DFT results

| Compound | Symmetry | Case | Theory | Formation energy per atom [eV/atom] |
|---|---|---|---|---|
| indium aluminum gallium antimonide In2AlGaSb4 | #6 | 2/2 SL | PBEsol | -0.07 |